DFT results

compound; space group; case; functional; theoretical bandgap energy [eV]
tetragonal KNaAu2; P4/mmm; (110) slab, 10.7 Å film; RPBE; 0.0
monoclinic Al3InN4; Cm; (010) slab, 8.0 Å film; PBEsol; 1.6